With r2SCAN+rVV10, we obtain for BeCd<sub>3</sub>Te<sub>4</sub> (110) (space group P-43m) (top layer Te, then 2 Cd, from the bulk band edges) an ionization potential of 5.48 eV.
With r²SCAN, we obtain for orthorhombic indium molybdate (100) (top layer O, then O and MoO, from the bulk band edges) an ionization potential of 8.75 eV.
With r2SCAN+rVV10, we obtain for the (001) surface of Ag2In2TeSe3 (space group C2) (ending in Se over In, from the bulk band edges) an ionization potential of 5.63 eV.
Calculations on the (100) surface of calcium metatantalate (CaTa<sub>2</sub>O<sub>6</sub>) (space group Pm-3) (top layer half a layer of CaO<sub>2</sub>, then 2 O, from the bulk band edges) with r²SCAN yield an ionization potential of 7.08 eV.
With HSE, we obtain for the (001) surface of Ba2Ag(PO4)2 (space group C2/m) (ending in O over O and Ba, from the bulk band edges) an ionization potential of 6.49 eV.
Calculations on CoTi<sub>2</sub>O<sub>10</sub>P<sub>2</sub> (100) (space group P2<sub>1</sub>/c) (top layer half a layer of Co, then O, from the bulk band edges) with r2SCAN+U yield an ionization potential of 7.37 eV.
Calculations on Cs<sub>3</sub>B<sub>6</sub>H<sub>12</sub>Se<sub>4</sub>Br (11-20) (space group P6<sub>3</sub>mc) (top layer 2 H, then Cs, from the bulk band edges) with HSE yield an ionization potential of 5.88 eV.
With r2SCAN+rVV10, we obtain for ordered In<sub>0.2</sub>Al<sub>0.8</sub>Sb (010) (space group Imm2) (top layer AlSb, then AlSb, AlSb and AlSb, from the bulk band edges) an ionization potential of 4.93 eV.
Calculations on ZnBa<sub>2</sub>Ge<sub>2</sub>O<sub>7</sub> (110) (space group P-42<sub>1</sub>m) (top layer GeO, then 2 O, from the bulk band edges) with HSE yield an ionization potential of 7.68 eV.
Calculations on the (100) surface of rubidium tetracyanoplatinate(II) (Rb<sub>2</sub>Pt(CN)<sub>4</sub>) (space group Imma) (top layer half a layer of Rb, then N, from the bulk band edges) with r²SCAN yield an ionization potential of 4.95 eV.
Calculations on Ba<sub>3</sub>BO<sub>3</sub>As (0001) (space group P6<sub>3</sub>/mmc) (top layer half a layer of As, then Ba, from the bulk band edges) with HSE yield an ionization potential of 4.84 eV.
With r²SCAN, we obtain for CuLuO<sub>2</sub> (11-20) (space group P6<sub>3</sub>/mmc) (top layer CuLuO2, then CuLuO2, from the bulk band edges) an ionization potential of 4.34 eV.
With r²SCAN, we obtain for BaSbF<sub>5</sub> (011) (space group Pbcm) (top layer F, then F, F, F and SbF, from the bulk band edges) an ionization potential of 6.91 eV.
Calculations on the (110) surface of Cu2In2Se3S (space group C2) (ending in Cu over Se, from the bulk band edges) with r²SCAN yield an ionization potential of 5.03 eV.
Calculations on ordered CuTe<sub>0.5</sub>S<sub>1.5</sub> (010) (space group Cc) (top layer CuS, then S, from the bulk band edges) with HSE yield an ionization potential of 5.24 eV.
With HSE, we obtain for CuLaSrSe<sub>3</sub> (010) (space group Cmcm) (top layer half a layer of Sr, then 2 Se, from the bulk band edges) an ionization potential of 3.87 eV.